First-principles data

We ran r²SCAN+rVV10 on (Al,Nb)-codoped HfO₂ in the non-polar Pbcn phase, with Al on 6.25% and Nb on 6.25% of cation sites (Hf₂₈Al₂Nb₂O₆₄ SQS supercell, one configuration, matched to the polar phase's (001) plane at 0% biaxial strain, own lowest-energy orientation) and found that its average effective coordination number of O is 2.9 and its mean O bond length is 2.075 Å. We ran r²SCAN+rVV10 on polar orthorhombic Hf₀.₅Zr₀.₅O₂ (space group 29) with cation-site Ga at 12.5% and compensating O vacancies on 3.12% of the O sublattice (Hf₁₄Zr₁₄Ga₄O₆₂ SQS supercell, one configuration, matched to the polar phase's (111) plane at 0% biaxial strain, own lowest-energy orientation) and found that its average effective coordination number of O is 3.2 and its mean O bond length is 2.102 Å. We ran r²SCAN+rVV10 on planar-constrained hexagonal h-Zn₀.₆₇Mg₀.₃₃O with 16.7% of the cations replaced by Sr (no applied stress, one SQS realization with cell contents Zn₂₄Mg₁₆Sr₈O₄₈) and found that its average effective coordination number of O is 4.1 and its mean O bond length is 2.063 Å. When monoclinic (P21/c) Hf0.25Zr0.75O2 with Al on 6.25% of the cation sites and compensating vacancies on 1.56% of the O sites (stress-free, one quasi-random Zr23Hf7Al2O63 cell) is calculated with r²SCAN+rVV10, the average effective coordination number of O is 3.3 and the mean O bond length is 2.116 Å. When monoclinic P21/c ZrO₂ co-doped with Y (6.25%) and W (3.12%) on the cation sublattice (no applied stress, one SQS realization with cell contents Zr₂₉Y₂WO₆₄) is calculated with r²SCAN+rVV10, the average effective coordination number of O is 3.4 and the mean O bond length is 2.139 Å. We ran r²SCAN+rVV10 on tetragonal (P42/nmc) HfO2 with Sr on 3.12% of the cation sites and Ta on 6.25% of the cation sites (stress-free, one quasi-random Hf29Ta2SrO64 cell) (remark: the tetragonal cell is distorted, and is tetragonal only on average) and found that its average effective coordination number of O is 3.3 and its mean O bond length is 2.131 Å. When wurtzite Zn0.67Mg0.33O with Ti on 4.17% of the cation sites and compensating vacancies on 4.17% of the cation sites (stress-free, one quasi-random Zn28Mg16Ti2O48 cell) is calculated with r²SCAN+rVV10, the average effective coordination number of O is 3.8 and the mean O bond length is 1.962 Å. We ran r²SCAN+rVV10 on polar orthorhombic (Pca21) Hf0.5Zr0.5O2 with Y on 6.25% of the cation sites and H on 3.12% of the anion sites (stress-free, one quasi-random Hf15Zr15Y2O62H2 cell) and found that its average effective coordination number of O is 3.4, its mean O bond length is 2.140 Å, its average effective coordination number of H is 3.0 and its mean H bond length is 2.148 Å.